The (110) face of Mg$_5$ZnO$_6$ (P-4m2) (11.9 Å thick film) was studied in HSE06, where its theoretical band gap equals 3.43 eV.
Within HSE06, the (11-20) face of RbKCd$_2$As$_2$ (P-3m1) (9.0 Å thick film) is found to have a theoretical smallest direct gap of 1.334 eV.
Ca2Pd2Ge (C2/c) was studied in rMS-RPBEl, where its theoretical band gap equals 0.00 eV.
Within r2SCAN+SOC, CaAgCu4 (F-43m) is found to have a density of states within about 0.4 eV of the Fermi level of 0.397 states/eV per atom.
The (100) face of La$_2$Sc$_2$BiSb (I4mm) (6.8 Å thick film) was studied in GGA-PBEsol, where its density of states within about 0.2 eV of the Fermi level equals 1.567 states/eV per atom.
Na substituting for Rh in CsCl-type RhIn (Pm-3m) (1 in 16) was studied in r²SCAN, where its substitution energy equals 1.38 eV.
Ga substituting for Si (site 6 of 9) in Sn2Si9C (P3m1) (1 in 27) was studied in r²SCAN, where its substitution energy equals -0.02 eV.
Within HSE12s, the (100) surface of Ca2SnO4 (Pbam) (11.5 Å film) is found to have a theoretical smallest direct gap of 3.349 eV. Experimentally, bulk Ca2SnO4 (Pbam) has a band gap of 5.05 eV.
Rb$_2$MgClBr$_3$ (Immm) was studied in MS-B86bl (remark: doubtful: it includes the strain energy of another functional's geometry), where its formation energy equals -1.75 eV per atom.
Within mTASK, CdSnO$_3$ (R3c) is found to have a mean electron effective mass of 0.21 electron masses.
Within GGA-PBEsol, a scandium-on-ytterbium substitution in cubic Laves phase YbIr$_2$ (1 out of 8) is found to have a substitution energy of -0.41 eV.
Within r²SCAN, GaB$_2$As$_2$Sb (Cm) is found to have a lattice constant a of 6.395 Å, a lattice constant b of 11.19 Å and a lattice constant c of 3.641 Å.
The (010) face of Lu$_2$S$_2$Te (Immm) (5.2 Å thick film) was studied in r²SCAN, where its theoretical band gap equals 2.86 eV.
Within PET-OMAD-S (machine-learned potential), neutral antisite silicon on the carbon sublattice (next to 1 Mo and 5 Ti) in Ti$_6$Mo$_2$SiC$_3$ (C2) (24-atom supercell, elemental reference states) is found to have a formation energy of 1.67 eV.
A (100)-cut slab of AgZn$_2$GaS$_4$ (~11 Å thick ({110} of the parent tetragonal lattice), outermost S replaced by Se) was studied in HSE06, where its theoretical band gap equals 2.20 eV.
Within GGA-PBEsol, a gallium-on-germanium substitution in Ge$_2$SiN$_4$ (I4$_1$/amd) (1 out of 8) (remark: doubtful) is found to have a theoretical widest gap near the Fermi level of 1.454 eV.